Experimentally, bulk Sn3N4 (γ, spinel, Fd-3m) has a band gap of 1.55 eV. According to DFT-LDA, β-tin(IV) nitride (0001) (thickness t = 3.5 Å) has a calculated energy band gap of 1.1 eV.

At the PET-OMAD-S (machine-learned potential) level, ordered SnSe0.5Te0.5 (11-20) (R-3m) (thickness t = 8.7 Å) shows a γ_surf of 0.3 J/m2.

According to PBE+D3(BJ), a two-dimensional structure of SnMg2Br6 (C2/m) (thickness of 2 layers) has an electron affinity of 3.4 eV.

In the lab, Si0.5Ge0.5 (alloy, amorphous) shows an optical gap of 1.45 eV (film, hydrogenated a-Si,Ge:H, about 50 at.% Ge, glow discharge, Tauc plot). At the optB88-vdW level, C substituting for Ge in SiGe (R-3m) (1 in 14) shows a calculated widest gap in the density of states around E_F of 0.409 eV and a calculated E_gap (HOMO-LUMO) of 0.409 eV.

According to r2SCAN meta-GGA, B19 PtTi (Pmma) has a mean density of states in a window of roughly ±0.2 eV centred on E_F of 0.880 states/eV per atom and a Fermi velocity averaged over the Fermi surface of 3.701 10⁵ m/s.

According to r2SCAN meta-GGA, Al3NiPtCo (C2/m) has a mean density of states in a window of roughly ±0.4 eV centred on E_F of 0.314 states/eV per atom, a spin polarization P close to the Fermi level of -20.05 % and a maximum spin magnetic moment on a single atom of 1.310 μB.

At the DFT (PBEsol) level, the neutral point defect H_i in ordered Hf0.5Ti0.5O2 (P21/m) (24-site supercell) shows a cell spin magnetic moment of 1 μB and a maximum spin magnetic moment on a single atom of 0.338 μB.

At the DFT (PBEsol) level, the neutral point defect O_i in In4ZnCdO8 (F-43m) (28 atoms per supercell, pure elements as reference) (remark: doubtful) shows an energy of formation of 1.4 eV.

At the DFT (PBE) level, WTa (100) (Cmmm) (thickness t = 8.1 Å) shows a mean density of states in a window of roughly ±0.2 eV centred on E_F of 1.037 states/eV per atom.

At the DFT (PBEsol) level, the point defect Ga_Nb in a sheet of MoNbSe4 (x_Ga = 25%) shows a mean density of states in a window of roughly ±0.4 eV centred on E_F of 0.476 states/eV per atom.

According to r2SCAN meta-GGA, W2MoN3 (P-6m2) has a unit-cell parameter a of 2.860 Å and a c-axis length of 8.669 Å.

At the r2SCAN meta-GGA level, the (001) surface of Sr2CuO4 (I4/mmm) (6.1 Å film) shows a γ_surf of 0.6 J/m2.

According to DFT (PBEsol), the neutral point defect Vac_S in LiSbS3 (R3c) (30-site supercell) has an average outward displacement of the defect's nearest neighbors of 0.108 Å and a maximum host-atom displacement of 0.482 Å.

According to DFT (PBEsol), InAg3 (P-3m1) has a mean density of states in a window of roughly ±0.4 eV centred on E_F of 0.281 states/eV per atom.

At the DFT (PBEsol) level, the point defect Cd_In in bcc indium (sublattice concentration 1/32) (remark: doubtful) shows a substitution energy of 0.0 eV.

According to optB88-vdW, Sn3S2Se4 (Cm) (remark: doubtful) has a m_e* of 0.30 m_e.

According to revPBE+D3(BJ), a neutral B vacancy in cristobalite-type BAsO4 (I-4) (30-atom cell) has a cell spin magnetic moment of 1 μB and a maximum spin magnetic moment on a single atom of 0.476 μB.

According to DFT (PBE), the neutral point defect Vac_Cu in Al3Cu2 (P-3m1) (30-site supercell) has a mean density of states in a window of roughly ±0.4 eV centred on E_F of 0.299 states/eV per atom.

At the DFT (PBE) level, Zn2MgO3 (Imm2) shows a unit-cell parameter a of 3.278 Å, a lattice constant b of 9.799 Å and a c-axis length of 4.599 Å.

In experiments on CdO (Fm-3m), the optical gap is 2.2 eV. At the r2SCAN meta-GGA level, CdO (F-43m) (remark: doubtful: the gap is so narrow that the bands may be crossed or inverted) shows a calculated energy band gap of 0.0 eV.

According to MACE-MPA-0 (machine-learned potential), the neutral point defect O_i in STAS (Sr3Al3Si2TaO14) (46 atoms per supercell, pure elements as reference) has an energy of formation of 1.2 eV.

At the DFT (PBEsol) level, InSc2N3 (110) (I4/mmm) (thickness t = 6.8 Å) shows a mean nearest-neighbour (NN) spacing of 2.200 Å, a film thickness measured between the outermost atomic centers of 4.617 Å and a closest atom–atom distance of 2.165 Å.

At the GFN1-xTB (tight binding) level, Ge5Si7 (P3m1) shows a Hill shear modulus of 39.25 GPa, a modulus of elasticity (Hill average) of 100.8 GPa, an elastic stiffness constant C11 of 138.1 GPa, an elastic stiffness constant C12 of 53.43 GPa and an elastic stiffness constant C13 of 40.66 GPa.

At the DFT (PBE) level, S (P3221) shows a unit-cell parameter a of 5.168 Å and a c-axis length of 4.407 Å.

At the r2SCAN meta-GGA level, ordered Si1.5Sn0.5C (11-20) (P3m1) (thickness t = 3.5 Å) shows a mean density of states in a window of roughly ±0.2 eV centred on E_F of 0.405 states/eV per atom.

According to DFT (PBE), MgZn3S3Te (Amm2) has a crystallographic density D_x of 3.983 g/cc, a mean nearest-neighbour (NN) spacing of 2.405 Å, a unit-cell parameter a of 4.030 Å, a lattice constant b of 8.073 Å, a c-axis length of 11.38 Å and an avg. distance from Zn to its 4 NNs of 2.457 Å.

At the HSEsol level, BeNaAs (11-20) (P63/mmc) (thickness t = 5.7 Å) shows an electron affinity of 3.0 eV.

According to DFT (PBEsol), PbGaY (10-10) (P-62m) (thickness t = 13.3 Å) has a mean nearest-neighbour (NN) spacing of 2.846 Å, a film thickness measured between the outermost atomic centers of 11.19 Å and a closest atom–atom distance of 2.772 Å.

At the r2SCAN meta-GGA level, NbTi2N3 (001) (Immm) (thickness t = 9.1 Å) shows a mean density of states in a window of roughly ±0.2 eV centred on E_F of 0.411 states/eV per atom.

At the DFT (PBE) level, the point defect In_Si (site 3 of 3) in HfSiC2 (P3m1) (sublattice concentration 1/9) (remark: doubtful: it includes the strain energy of another functional's geometry) shows a substitution energy of 2.3 eV.

At the DFT (PBEsol) level, the (001) surface of Li (Fm-3m) (10.8 Å film) shows a mean nearest-neighbour (NN) spacing of 3.047 Å, a film thickness measured between the outermost atomic centers of 8.669 Å and a closest atom–atom distance of 3.042 Å.

According to SCAN, a neutral Co vacancy in CoPd3 (Pm-3m) (32-atom cell, Co-rich) (remark: doubtful: it includes the strain energy of another functional's geometry) has an energy of formation of -1.5 eV.